DFT results

Within r2SCAN meta-GGA, a neutral Si interstitial in Pt2GeSi (Pm) (32-atom cell, from the pure elements) is found to have an E_form of 3.69 eV.
A neutral Cu interstitial in rock-salt MgSe (Fm-3m) (54-atom cell, Se-rich) was studied in DFT-LDA (remark: doubtful: it includes the strain energy of another functional's geometry), where its E_form equals 2.11 eV.
Within PET-OMat-S (machine-learned potential), a neutral P-site vacancy (next to 4 Al) in GaAl₃P₃As (No. 160) (32-atom host supercell, chemical potentials taken from the elemental phases) is found to have an E_form of 3.89 eV.
Within SevenNet-l3i5+D3(BJ) (machine-learned potential), a neutral S-site vacancy (3-fold site) in Sr₂SnS₄ (No. 40) (28-atom host supercell, chemical potentials taken from the elemental phases) is found to have an E_form of 1.73 eV.